Calculations on C8H6ClNO4 (#2) with r²SCAN+rVV10 yield a distance to the next valence band of 0.01 eV.
Calculations on double perovskite Cs2NaScCl6 (#225) with r²SCAN+rVV10 yield a distance to the next valence band of 0.00 eV.
With r²SCAN, we obtain for AcScO3 (#74) a distance to the next valence band of 0.07 eV.
With r²SCAN+rVV10, we obtain for Rb2CdSnCl6 (R-3) a distance to the next valence band of 1.74 eV.
With r²SCAN, we obtain for Sm5As2O10Cl (#12) a distance to the next valence band of 0.27 eV.
Calculations on RbK2NpO5 (#71) with r²SCAN yield a distance to the next valence band of 0.07 eV.
With r²SCAN, we obtain for LiY2AgS4 (P2/m) a distance to the next valence band of 0.21 eV.
Calculations on Cd6SnO8 (#225) with r²SCAN yield a distance to the next valence band of 0.00 eV.
With r²SCAN, we obtain for VSbO5 (#15) a distance to the next valence band of 0.31 eV.
With r²SCAN, we obtain for CuCo4InSe8 (#216) a distance to the next valence band of 0.00 eV.
Calculations on Rb3KCu2Sb2 (Pm) with r²SCAN+rVV10 yield a distance to the next valence band of 0.32 eV.
With r²SCAN, we obtain for Li5GaS4 (P21/m) a distance to the next valence band of 0.11 eV.
With r²SCAN, we obtain for ordered Ga0.75Al0.25P (#121) a distance to the next valence band of 0.00 eV.
Calculations on Ba2Sr(PO4)2 (R-3m) with r²SCAN yield a distance to the next valence band of 0.00 eV.
Calculations on Nd10S19 (P42/n) with r²SCAN yield a distance to the next valence band of 0.00 eV.
Calculations on Cs2SrPa2O7 (I4/mmm) with r²SCAN yield a distance to the next valence band of 0.07 eV.
With r²SCAN, we obtain for Rb4K3AgF8 (#166) a distance to the next valence band of 0.00 eV.
With r²SCAN, we obtain for Y5ScN6 (C2/m) a distance to the next valence band of 0.00 eV.
With r²SCAN+rVV10, we obtain for Sr2Sb3 (#14) a distance to the next valence band of 0.00 eV.
Calculations on K2CdF4 (#55) with r²SCAN yield a distance to the next valence band of 0.00 eV.
With r²SCAN, we obtain for In5S5Br (#31) a distance to the next valence band of 0.32 eV.
Calculations on Tl2TiCl2F4 (#12) with r²SCAN yield a distance to the next valence band of 0.32 eV.
Calculations on Sr2(NO3)(OH)3 (P-62m) with r²SCAN yield a distance to the next valence band of 0.00 eV.
Calculations on CsKPdF6 (P3m1) with r²SCAN yield a distance to the next valence band of 0.00 eV.
With r²SCAN, we obtain for NdBi2O4I (#123) a distance to the next valence band of 0.17 eV.
Calculations on La2(CN2)3 (#12) with r²SCAN yield a distance to the next valence band of 0.33 eV.
Calculations on TlAg2AsO4 (I-42m) with r²SCAN yield a distance to the next valence band of 0.69 eV.
Calculations on LaAs3O9 (#20) with r²SCAN yield a distance to the next valence band of 0.00 eV.
Calculations on Zr2Ni2InBi (#122) with r²SCAN yield a distance to the next valence band of 0.00 eV.
Calculations on Ca2CuO2I (#166) with r²SCAN yield a distance to the next valence band of 0.00 eV.
Calculations on CsRb2Cd2Cl7 (#139) with r²SCAN+rVV10 yield a distance to the next valence band of 0.00 eV.
Calculations on CaTi2O5 (Pmmn) with r²SCAN yield a distance to the next valence band of 0.00 eV.